Simulation summary

O-deficient site (V_O) with 2 H added, close to the a-La$_2$O$_3$/a-SiO$_2$ interface, at a depth of 1.6 Å in amorphous SiO$_2$ from interface 1 by HSE06 (remark: one site in one model; a metastable level; this method missed its lab check) → defect level (+1/0) above E$_V$ of a-La$_2$O$_3$ 0.25 eV